First-principles data

Compound, Space group, System, Theory, Remark, Result
MnNi2Al3, -, "(110)-cut slab, thickness ~8 Å, Zn replacing the outermost Al atoms", GGA-PBEsol, -, magnetic moment 0.49 μB per atom
rhombohedral MgCu9Sn2, No. 166, "point defect Zn_Cu (site 1 of 3), 11.1% Zn doping", HSE, -, density of states within about 0.4 eV of the Fermi level 0.251 states/eV per atom
Sc2RuZn4, P4/nmm, -, r²SCAN, -, lattice constant a 6.740 Å; lattice constant c 4.928 Å
tetragonal La2IrNi4Sb3, No. 115, "point defect V_Ni^0 (site 1 of 3), simulation box of 30 atoms", GAM, -, density of states within about 0.4 eV of the Fermi level 0.948 states/eV per atom
NaFeP, P4/nmm, "(101) surface, 16.4 Å film", GGA-PBEsol, -, magnetic moment 0.09 μB per atom
tetragonal PrAsO4 (praseodymium orthoarsenate), No. 88, -, HSE, -, largest spin moment on one atom 1.893 μB
monoclinic Ge2Si5C(010), No. 8, 5.5 Å thick film, HSEsol, "doubtful: the cells may differ in a second way, such as a distortion that only some of them made, so their differences needn't come from the stated change", calculated band gap 0.47 eV
monoclinic Ca3Ni2Sn4(010), No. 12, 6.8 Å thick film, GGA-PBEsol, doubtful: the cell's symmetry or starting geometry may have kept it from a lower structure, surface energy 0.98 J/m²
tetragonal Cu4Ni, No. 87, -, PET-OMat-S (machine-learned potential), -, shear modulus (Hill average) 58.10 GPa; Young's modulus (Hill average) 155.1 GPa; elastic constant C11 219.3 GPa; elastic constant C12 115.5 GPa; elastic constant C13 134.8 GPa; elastic constant C33 199.1 GPa
monoclinic Ge3Si, No. 11, -, SG4, doubtful: the gap is so narrow that the bands may be crossed or inverted, calculated band gap 0.09 eV
tetragonal PtPdAgGa, No. 99, "point defect Pt_Pd^0, 32 atoms per supercell, pure elements as reference", MS-PBEl, doubtful: it includes the strain energy of another functional's geometry, formation energy 0.12 eV
orthorhombic Ti2Ta2CoAl7, No. 44, "point defect H_i^0, 24 atoms per supercell, pure elements as reference", PET-OMat-S (machine-learned potential), -, formation energy 0.04 eV